DFT results

HSE06@PBE predicts that an atomically thin sheet of Sb2S3 (-1.6% uniaxial strain along the shortest lattice vector) has a calculated band gap Eg of 2.13 eV. PBEsol gives ZnCdO4 [P21/c] a unit cell dimension a of 5.083 angstrom, a cell length b of 5.092 angstrom, a cell length c of 5.095 angstrom, a D_calc of 6.090 g cm⁻³, an average nearest-neighbor distance ⟨dNN⟩ of 1.721 angstrom and a lattice angle β of the conventional cell of 91.03 degrees. PBEsol gives tetragonal Cr-Zn compound CrZn3 [No. 139] (without spin polarization) a unit cell dimension a of 3.662 angstrom, a cell length c of 15.42 angstrom, a D_calc of 7.970 g cm⁻³ and an average nearest-neighbor distance ⟨dNN⟩ of 2.577 angstrom. LDA gives cubic magnesium rhodium aluminum silicide Mg4Rh8Al3Si [No. 221] (remark: doubtful) a DOS within ~0.4 eV of EF of 0.268 states/eV per atom.